Calculated properties

| Compound | Space group | System | Functional | Remark | Theoretical band gap [eV] |
|---|---|---|---|---|---|
| In₃Ga₅As₇Sb | Pm | - | PBEsol | - | 0.00 |
| Sc3Se2S | Immm | (001) surface, 5.7 Å film | HSE06 | - | 0.00 |
| Li₃Ba₂TaN₄(001) slab | C2/c | 19.2 Å thick film | r2SCAN | - | 1.95 |
| K₂Li₄SbAs | Pmm2 | - | PBE0-1/3 | - | 2.34 |
| AuZnGe | F4̄3m | - | r2SCAN | - | 0.00 |
| NiCuAl₃ | R3m | - | HISS | - | 0.00 |
| WC-type ZrSe | P-6m2 | (11-20) surface, 21.2 Å film | HSE06 | doubtful: the gap is so narrow that the bands may be crossed or inverted | 0.13 |
| SrAgAlGa5 | P4mm | - | HSE06 | - | 0.00 |